We ran hybrid DFT (HSE06) on a defect pair of an interstitial H atom and O-site F in α-Al2O3 (overall spin moment 1 μB when the defect charge is +1, 0 μB when it is 0) (remark: one charge is never the lowest (negative U); such energies were too low in their lab check) and found that its vertical PL energy, conduction band electron captured by the defect at q = +1 is 1.48 eV, its vertical electron photoionization energy of the defect in charge state 0 is 7.18 eV, its vertical emission energy for radiative hole capture at charge state 0 is 0.93 eV and its vertical optical ionization energy, hole to the valence band, initial charge state +1 is 6.64 eV.
We ran HISS on Si on Hf's site next to a vacancy of O in HfZrO4 [Pc] (on the O site with 2 Hf + 1 Zr neighbours at a mean 2.11 Å, net spin 0 μB at charge +2 and 1 μB at charge +1) (remark: one charge is never the lowest (negative U); such values missed their lab check) and found that its vertical PL energy, conduction band electron captured by the defect at q = +2 is 0.35 eV and its vertical electron photoionization energy of the defect in charge state +1 is 3.01 eV.
When Al on Si's site next to Al on Si's site in 4H-SiC [P63mc] (on the quasi-cubic site of Si and the quasi-cubic site of Si, net spin 2 μB at charge 0 and 1 μB at charge -1, in a metastable form at charge -1) is calculated with HISS (remark: the spin is unsure; such values missed their lab check), the vertical PL energy, conduction band electron captured by the defect at q = 0 is 3.18 eV and the vertical optical ionization energy, hole to the valence band, initial charge state 0 is 0.50 eV.
We ran DFT (r2SCAN) on an interstitial Ni atom in monoclinic HfO2 [P21/c] (overall spin moment 1 μB when the defect charge is +1, 0 μB when it is 0) (remark: a lower electronic state was found; the host also self-traps holes; such energies were too low in their lab check) and found that its vertical emission energy for radiative hole capture at charge state 0 is 1.71 eV.